DFT results

r2SCAN gives intermetallic Ca5Pt2 [C2/c, no. 15] a states at Fermi level with spin-orbit coupling of 0.56 per eV per atom and a cohesive energy with spin-orbit coupling of 3.67 eV/atom.
r2SCAN predicts that the lanthanum gold tin antimonide La2Au4SnSb [P-3m1, no. 164] has a states at Fermi level with spin-orbit coupling of 0.37 per eV per atom.
r2SCAN gives Co2RhIr3 [R-3m] a states at Fermi level with spin-orbit coupling of 1.07 per eV per atom and a cohesive energy with spin-orbit coupling of 5.58 eV/atom.
r2SCAN+rVV10 predicts that Y4Bi2AsS [P2/m, no. 10] has a states at Fermi level with spin-orbit coupling of 0.29 per eV per atom.
r2SCAN+rVV10 predicts that the barium palladium bismuth antimonide Ba2Pd6BiSb [C2/m, no. 12] has a states at Fermi level with spin-orbit coupling of 0.41 per eV per atom.
r2SCAN+rVV10 predicts that the gold tin antimonide AuSnSb2 [Cmmm, no. 65] has a states at Fermi level with spin-orbit coupling of 0.44 per eV per atom.
r2SCAN predicts that Ta4InC2As [P-6m2, no. 187] has a states at Fermi level with spin-orbit coupling of 0.39 per eV per atom.
r2SCAN+rVV10 predicts that intermetallic InSn2Bi [Fm-3m, no. 225] has a states at Fermi level with spin-orbit coupling of 0.72 per eV per atom.
r2SCAN predicts that intermetallic Ba2Au2Al [C2/m, no. 12] has a states at Fermi level with spin-orbit coupling of 0.60 per eV per atom.
r2SCAN predicts that intermetallic NbFe4Pt [F-43m, no. 216] has a states at Fermi level with spin-orbit coupling of 0.36 per eV per atom and a cohesive energy with spin-orbit coupling of 5.17 eV/atom.
r2SCAN predicts that the hafnium zirconium rhodium silicide Hf2ZrRh4Si4 [Immm, no. 71] has a states at Fermi level with spin-orbit coupling of 0.47 per eV per atom and a cohesive energy with spin-orbit coupling of 6.28 eV/atom.
r2SCAN predicts that intermetallic Nb2Co3Ir3 [Pm, no. 6] has a states at Fermi level with spin-orbit coupling of 0.48 per eV per atom and a cohesive energy with spin-orbit coupling of 6.10 eV/atom.
r2SCAN gives intermetallic Sc4IrPt2Zn [R-3m, no. 166] a states at Fermi level with spin-orbit coupling of 0.47 per eV per atom and a cohesive energy with spin-orbit coupling of 5.32 eV/atom.
r2SCAN predicts that intermetallic Sm2Ru3Sn5 [I-43m, no. 217] (remark: 4f levels left out) has a states at Fermi level with spin-orbit coupling of 0.84 per eV per atom.
r2SCAN gives the barium iridium palladium antimonide Ba2Ir3PdSb4 [P-4m2, no. 115] a states at Fermi level with spin-orbit coupling of 0.56 per eV per atom.
r2SCAN predicts that intermetallic PtAg14Au [Amm2, no. 38] has a states at Fermi level with spin-orbit coupling of 0.30 per eV per atom.
r2SCAN gives the silver rhenium fluoride Ag6ReF12 [R-3, no. 148] a states at Fermi level with spin-orbit coupling of 0.36 per eV per atom.
r2SCAN predicts that SrAg2SnGe [I4mm] has a states at Fermi level with spin-orbit coupling of 0.30 per eV per atom.
r2SCAN gives intermetallic LaZrIr [P4/nmm, no. 129] a states at Fermi level with spin-orbit coupling of 1.10 per eV per atom and a cohesive energy with spin-orbit coupling of 6.03 eV/atom.
r2SCAN predicts that intermetallic NiRuIr4 [Pmmm, no. 47] has a states at Fermi level with spin-orbit coupling of 0.98 per eV per atom and a cohesive energy with spin-orbit coupling of 6.04 eV/atom.
r2SCAN+rVV10 predicts that the thorium plutonium selenide ThPu2Se3 [C2/m, no. 12] has a states at Fermi level with spin-orbit coupling of 0.54 per eV per atom.
r2SCAN+rVV10 predicts that the silver gold telluride Ag5AuTe4 [C2/m, no. 12] has a states at Fermi level with spin-orbit coupling of 0.33 per eV per atom.
r2SCAN predicts that the platinum germanide Pt7Ge [Fm-3m, no. 225] has a states at Fermi level with spin-orbit coupling of 0.93 per eV per atom.
r2SCAN predicts that Sc2AlSn2 [Immm] has a states at Fermi level with spin-orbit coupling of 0.49 per eV per atom.
r2SCAN predicts that intermetallic Sr2RhCu3Sn4 [P-4m2, no. 115] has a states at Fermi level with spin-orbit coupling of 0.45 per eV per atom.
r2SCAN+rVV10 predicts that the gallium tin telluride GaSn4Te5 [Immm, no. 71] has a states at Fermi level with spin-orbit coupling of 0.35 per eV per atom.
r2SCAN predicts that AuGe2SiP4 [Fmm2] has a states at Fermi level with spin-orbit coupling of 0.18 per eV per atom.
r2SCAN predicts that intermetallic Cu3Au4Ga2 [C2/m, no. 12] has a states at Fermi level with spin-orbit coupling of 0.29 per eV per atom.
r2SCAN predicts that intermetallic HfNiPdIn [F-43m, no. 216] has a states at Fermi level with spin-orbit coupling of 0.61 per eV per atom.
r2SCAN gives the cerium americium nitride CeAm2N3 [Immm, no. 71] a states at Fermi level with spin-orbit coupling of 1.21 per eV per atom.
r2SCAN predicts that CaCuSn [P-6m2] has a states at Fermi level with spin-orbit coupling of 0.26 per eV per atom.
r2SCAN predicts that intermetallic La2NiAu [Pmn21, no. 31] has a states at Fermi level with spin-orbit coupling of 0.88 per eV per atom.